With LAK on r²SCAN geometries, we obtain for a Zn atom (bonded to 5 O at 1.99 to 2.19 Å) (the lower in coupling of 2 such) in amorphous InGaZnO4 with a low mass density of 5.24 g cm⁻³ (quenched, defect-free, sample ID 5) (remark: such values missed their lab check; a learned potential made the glass) a nuclear quadrupole coupling constant C_Q of ⁶⁷Zn of -17.3 MHz.